Zr$_{4}$Ir (space group I4/m) was studied in r2SCAN, where its 4d orbital population per Zr atom (occupied states) equals 3.1, its Zr 4d-band center vs. E$_{F}$ (occupied states) equals -1.71 eV, its 5d orbital population per Ir atom (occupied states) equals 8.0 and its Ir 5d-band center vs. E$_{F}$ (occupied states) equals -3.33 eV.
Within r2SCAN, Nb2V3Mo2 (space group R-3m) is found to have a 4d orbital population per Nb atom (occupied states) of 4.3, a Nb 4d-band center vs. E$_{F}$ (occupied states) of -2.08 eV, a 3d orbital population per V atom (occupied states) of 3.8, a V 3d-band center vs. E$_{F}$ (occupied states) of -1.39 eV, a 4d orbital population per Mo atom (occupied states) of 5.4 and a Mo 4d-band center vs. E$_{F}$ (occupied states) of -2.07 eV.